r²SCAN gives a substitutional gold impurity at the zinc site in Zn<sub>4</sub>SeS<sub>3</sub> [P-43m, no. 215] (ordered alloy) (remark: this charge state isn't settled) a QTAIM charge of the Au atom with the defect in the +1 charge state of 0.31 e.